compound & space group & system & theory & remark & result \\
\hline
IrCo$_9$ & #187 & Ni at the Co position (site 4 of 5), 11.1% Ni & DFT-PBEsol & - & lattice constant a 2.519 Å; lattice constant c 19.91 Å; mean distance from the doped site to its 12 nearest neighbours 2.485 Å; change in volume per atom 0.109 % \\
Cs2TlCl5 & I4mm & (100) surface, 15.4 Å film & DFT (LDA) & - & calculated band gap 2.33 eV \\
Nb4Si3 & I4/mmm & - & SevenNet-l3i5 (machine-learned potential) & - & volume 16.3 Å³ per atom \\
Sr$_3$Bi$_2$ & #167 & neutral H interstitial, 30-atom cell, Bi-rich & r²SCAN+rVV10 & doubtful: it includes the strain energy of another functional's geometry & formation energy 0.76 eV \\
Hf$_6$MnAs$_2$ & #189 & P at the As position, 1 in 6 & DFT (LDA) & - & density of states within about 0.4 eV of the Fermi level 0.918 states/eV per atom; spin polarisation near the Fermi level -0.25 %; net spin moment of the cell 1.788 μB; largest spin moment on one atom 0.446 μB \\
RbScTl$_2$I$_6$ & #146 & Mg at the Tl position (site 1 of 2), 1 in 6 & DFT-r2SCAN & - & mean distance from the doped site to its 6 nearest neighbours 3.025 Å; change in volume per atom -5.466 % \\
Y$_5$Te & - & (110)-oriented film, about 13 Å thick, with Sc for the outermost Y & DFT-PBEsol & - & mean distance to the nearest neighbour 3.174 Å; height between the outermost atoms 11.07 Å; distance from a replaced site to the nearest atom of the rest of the film 2.920 Å \\
LaRh2P2 & P3221 & - & HSE12 & - & density of states within about 0.4 eV of the Fermi level 0.423 states/eV per atom \\
BaPd$_4$Bi$_2$ & #136 & Pb at the Bi position, 1 in 8 & DFT-r2SCAN & - & substitution energy 0.15 eV \\
AuCu$_5$Ga$_2$ & #139 & neutral Cu antisite on the Ga site, 32-atom cell, from the pure elements & PET-OMAD-S (machine-learned potential) & - & formation energy 0.33 eV \\
CoNi$_2$Cu & #139 & - & EAM (force field) & - & shear modulus (Hill average) 75.61 GPa; Young's modulus (Hill average) 197.2 GPa; elastic constant C11 223.9 GPa; elastic constant C12 139.7 GPa; elastic constant C13 140.1 GPa; elastic constant C33 223.6 GPa \\
Pb$_4$STe$_2$Se & #139 & - & r²SCANh & doubtful: it includes the strain energy of another functional's geometry & energy of mixing from Pb4STe3 and Pb4SSe3 in the P4/mmm structure 8.171 meV/atom \\
Rh$_4$NiZn & - & (100)-oriented film, about 13 Å thick (on the ordered crystal's own axes), with Fe for the outermost Ni & DFT-HSE06 & - & calculated band gap 0.00 eV \\
β-UCdO$_4$ & - & neutral U antisite on the Cd site, 24-atom cell, from the pure elements & DFT-HSE06 & doubtful: it includes the strain energy of another functional's geometry & formation energy -7.86 eV \\
Ba$_2$Zn$_2$GeSn & #187 & Bi at the Sn position, 1 in 4 & DFT-HSE06 & - & density of states within about 0.4 eV of the Fermi level 0.332 states/eV per atom \\
Zr2AuB2 & Cmmm & (110) surface, 6.1 Å film & DFT-r2SCAN & - & work function 3.16 eV \\
Ni3ZnAl2 & P4/mmm & Pb substituting for Al, 1 in 8 & r²SCAN+SOC & - & density of states within about 0.4 eV of the Fermi level 0.487 states/eV per atom \\
YSc$_2$Cu & #63 & (110) face, 12.7 Å film & DFT-PBEsol & - & work function 3.34 eV \\
Pb3SnO6 & R-3 & (11-20) surface, 5.9 Å film & HSEsol & - & calculated smallest direct gap 2.561 eV \\
SrUO4 & R-3m & (11-20) surface, 3.9 Å film & DFT-r2SCAN & - & ionization energy 5.12 eV \\
Ti$_5$PtZn$_2$ & #12 & In at the Zn position, 1 in 8 & DFT-r2SCAN & - & substitution energy 0.09 eV \\
Si4C3Ge & Pmm2 & N substituting for C (site 2 of 2), 1 in 12 & DFT-r2SCAN & - & density of states within about 0.4 eV of the Fermi level 0.084 states/eV per atom \\
LiCu2TaSe4 & P-42m & - & DFT-PBEsol & - & elastic constant C44 5.03 GPa; Poisson's ratio (Hill average) 0.268 \\
CaYPd$_5$Ge$_2$ & #123 & As at the Ge position, 1 in 8 & MACE-MPA-0 (machine-learned potential) & - & substitution energy -0.21 eV \\